DFT (PBEsol) predicts that Mg2AsI (space group R3m) (-1.5% biaxial strain in the (0001) plane) has a calculated energy gap of 0.7 eV. rVV10 predicts that TiMoTe4 (space group P-6m2) (+2.4% biaxial strain in the (0001) plane, other dimensions held) has a calculated energy gap of 0.0 eV.